Calculated properties

Crystal, Symmetry, Case, Theory, Remark, Result
monoclinic ZrO2, P21/c, C on O's site next to Ge on Zr's site, r2SCAN, the host may rearrange around C_O(+4), "pairing energy (C_O^{4+} + Ge_Zr^{0} ⇌ (C_O–Ge_Zr)^{4+}, isolated defects minus complex) 2.18 eV"
zinc-blende Si0.5Ge0.5, F-43m, "fluorine–arsenic defect pair (F_i–As_Si), modeled as an ordered alloy", HSE06, F_i can rearrange into a lower defect, "pairing energy (As_Si^{1+} + F_i^{1-} ⇌ (As_Si–F_i)^{0}, isolated defects minus complex) 0.35 eV"
polar orthorhombic HfO2, Pca2_1, yttrium–tantalum defect pair (Y_Hf–Ta_Hf), HSE06, -, "pairing energy (Ta_Hf^{1+} + Y_Hf^{0} ⇌ (Ta_Hf–Y_Hf)^{1+}, isolated defects minus complex) 0.13 eV; pairing energy (Ta_Hf^{1+} + Y_Hf^{1-} ⇌ (Ta_Hf–Y_Hf)^{0}, isolated defects minus complex) 0.28 eV; pairing energy (Ta_Hf^{0} + Y_Hf^{1-} ⇌ (Ta_Hf–Y_Hf)^{1-}, isolated defects minus complex) 0.13 eV"
alpha-quartz SiO2, P3221, F on O's site next to Sn on Si's site, r2SCAN, the host may rearrange around F_O(0), "pairing energy (F_O^{0} + Sn_Si^{0} ⇌ (F_O–Sn_Si)^{0}, isolated defects minus complex) 2.28 eV"
beta-Ga2O3, C2/m, S on O's site next to S on O's site, HSE06, -, "pairing energy (S_O^{0} + S_O^{2+} ⇌ (S_O–S_O)^{2+}, isolated defects minus complex) 1.08 eV; pairing energy (S_O^{0} + S_O^{0} ⇌ (S_O–S_O)^{0}, isolated defects minus complex) -0.04 eV"
4H-SiC, P6_3mc, vacancy–vacancy defect pair (V_Si–V_Si), HSE06, v_Si–v_Si(-4) can rearrange into a lower defect; v_Si–v_Si(-4) may not be converged; v_Si(-4) may not be converged; v_Si can rearrange into a lower defect, "pairing energy (Fermi level at the conduction band minimum, isolated defects minus complex) -2.31 eV"
ordered Hf0.5Zr0.5O2, Pc, "titanium–aluminum defect pair (Ti_Hf–Al_Hf), modeled as an ordered alloy", PBE0, Al_Hf–Ti_Hf(+1) can rearrange into a lower defect; Al_Hf–Ti_Hf can rearrange into a lower defect; the host may rearrange around Al_Hf–Ti_Hf(+1), "pairing energy (Al_Hf^{0} + Ti_Hf^{1+} ⇌ (Al_Hf–Ti_Hf)^{1+}, isolated defects minus complex) 0.32 eV"
diamond (C), -, tin–silicon defect pair (Sn_C–Si_C), HSE06, -, "pairing energy (Fermi level at the valence band maximum, isolated defects minus complex) -0.87 eV; pairing energy (Fermi level in the middle of the gap, isolated defects minus complex) -3.44 eV; pairing energy (neutral pair from neutral constituents, isolated defects minus complex) -3.44 eV"
wurtzite GaN, P6_3mc, hydrogen–scandium defect pair (H_i–Sc_Ga), r2SCAN, -, "pairing energy (Sc_Ga^{0} + H_i^{1+} ⇌ (Sc_Ga–H_i)^{1+}, isolated defects minus complex) 0.48 eV; pairing energy (Sc_Ga^{0} + H_i^{1-} ⇌ (Sc_Ga–H_i)^{1-}, isolated defects minus complex) 0.60 eV"
InGaZnO4, P2/m, "tungsten–fluorine defect pair (W_In–F_O), modeled as an ordered alloy", r2SCAN, -, "pairing energy (F_O^{1+} + W_In^{2+} ⇌ (F_O–W_In)^{3+}, isolated defects minus complex) -0.57 eV; pairing energy (F_O^{1+} + W_In^{1+} ⇌ (F_O–W_In)^{2+}, isolated defects minus complex) -0.34 eV"
alpha-Al2O3, -, vacancy–nitrogen defect pair (V_Al–N_O), HSE06, N_O–v_Al can rearrange into a lower defect; v_Al can rearrange into a lower defect, "pairing energy (Fermi level in the middle of the gap, isolated defects minus complex) -0.92 eV; pairing energy (neutral pair from neutral constituents, isolated defects minus complex) 3.69 eV"
beta-Si3N4, P63/m, C on Si's site next to a vacancy of Si, PBE0, C_Si–v_Si(+1) can rearrange into a lower defect; the host may rearrange around C_Si–v_Si(+1); C_Si–v_Si can rearrange into a lower defect; v_Si can rearrange into a lower defect, "pairing energy (C_Si^{1+} + V_Si^{0} ⇌ (C_Si–V_Si)^{1+}, isolated defects minus complex) 2.77 eV"
bixbyite Y2O3, -, silicon–hafnium defect pair (Si_Y–Hf_Y), r2SCAN, -, "pairing energy (Hf_Y^{1+} + Si_Y^{2+} ⇌ (Hf_Y–Si_Y)^{3+}, isolated defects minus complex) -0.26 eV; pairing energy (Hf_Y^{1+} + Si_Y^{1+} ⇌ (Hf_Y–Si_Y)^{2+}, isolated defects minus complex) -0.07 eV; pairing energy (Hf_Y^{1+} + Si_Y^{1-} ⇌ (Hf_Y–Si_Y)^{0}, isolated defects minus complex) 0.56 eV; pairing energy (Hf_Y^{0} + Si_Y^{1-} ⇌ (Hf_Y–Si_Y)^{1-}, isolated defects minus complex) 0.68 eV; pairing energy (Hf_Y^{1-} + Si_Y^{1-} ⇌ (Hf_Y–Si_Y)^{2-}, isolated defects minus complex) 0.71 eV"
bixbyite In2O3, Ia-3, Mg on In's site next to Ti on In's site, HSE06, the host may rearrange around Mg_In–Ti_In(+2); the host may rearrange around Mg_In(+1), "pairing energy (Mg_In^{1+} + Ti_In^{1+} ⇌ (Mg_In–Ti_In)^{2+}, isolated defects minus complex) -0.04 eV"
cubic InP, F-43m, zinc–selenium defect pair (Zn_In–Se_P), r2SCAN, -, "pairing energy (Se_P^{1+} + Zn_In^{1-} ⇌ (Se_P–Zn_In)^{0}, isolated defects minus complex) 0.44 eV"
zinc-blende BN, -, oxygen–carbon defect pair (O_N–C_B), r2SCAN, -, "pairing energy (C_B^{1+} + O_N^{1+} ⇌ (C_B–O_N)^{2+}, isolated defects minus complex) -1.52 eV; pairing energy (C_B^{0} + O_N^{1+} ⇌ (C_B–O_N)^{1+}, isolated defects minus complex) 1.77 eV; pairing energy (C_B^{1-} + O_N^{1+} ⇌ (C_B–O_N)^{0}, isolated defects minus complex) 2.63 eV; pairing energy (C_B^{1-} + O_N^{0} ⇌ (C_B–O_N)^{1-}, isolated defects minus complex) 2.51 eV"
Cu2O, Pn-3m, N on O's site next to interstitial H, HSE06, -, "pairing energy (N_O^{1-} + H_i^{1+} ⇌ (N_O–H_i)^{0}, isolated defects minus complex) 1.89 eV"
zinc-blende GaP, F-43m, oxygen–oxygen defect pair (O_P–O_P), HSE06, the host may rearrange around O_P–O_P(0), "pairing energy (Fermi level in the middle of the gap, isolated defects minus complex) 0.99 eV; pairing energy (neutral pair from neutral constituents, isolated defects minus complex) 1.52 eV"
wurtzite BeO, -, fluorine–fluorine defect pair (F_O–F_O), r2SCAN, F_O–F_O(-4) may not be converged; the host may rearrange around F_O–F_O(-4); some electrons of F_O(-3) may be the host's own, "pairing energy (F_O^{3-} + F_O^{1-} ⇌ (F_O–F_O)^{4-}, isolated defects minus complex) 1.31 eV"
wurtzite ZnO, P63mc, Cl on O's site next to Li on Zn's site, HSE06, a level of Li_Zn(0) may be missing; Li_Zn probably holds its hole too weakly here, "pairing energy (Fermi level at the valence band maximum, isolated defects minus complex) 0.77 eV; pairing energy (neutral pair from neutral constituents, isolated defects minus complex) 3.30 eV"
hexagonal La2O3, P-3m1, Y on La's site next to Y on La's site, PBE0, -, "pairing energy (Y_La^{0} + Y_La^{1+} ⇌ (Y_La–Y_La)^{1+}, isolated defects minus complex) 0.19 eV; pairing energy (Y_La^{0} + Y_La^{0} ⇌ (Y_La–Y_La)^{0}, isolated defects minus complex) 0.03 eV"
zinc-blende GaAs, F-43m, vacancy–copper defect pair (V_As–Cu_Ga), r2SCAN, the host may rearrange around Cu_Ga–v_As(-3); v_As can rearrange into a lower defect, "pairing energy (Cu_Ga^{2-} + V_As^{1-} ⇌ (Cu_Ga–V_As)^{3-}, isolated defects minus complex) 0.15 eV"
diamond cubic Si, Fd-3m, As on Si's site next to interstitial Ni, HSE06, -, "pairing energy (As_Si^{1+} + Ni_i^{0} ⇌ (As_Si–Ni_i)^{1+}, isolated defects minus complex) -0.13 eV"
cubic Sc2O3, Ia-3, Mg on Sc's site next to Zr on Sc's site, PBE0, -, "pairing energy (Mg_Sc^{0} + Zr_Sc^{1+} ⇌ (Mg_Sc–Zr_Sc)^{1+}, isolated defects minus complex) 0.10 eV; pairing energy (Mg_Sc^{1-} + Zr_Sc^{1+} ⇌ (Mg_Sc–Zr_Sc)^{0}, isolated defects minus complex) 0.33 eV; pairing energy (Mg_Sc^{1-} + Zr_Sc^{1-} ⇌ (Mg_Sc–Zr_Sc)^{2-}, isolated defects minus complex) -0.09 eV"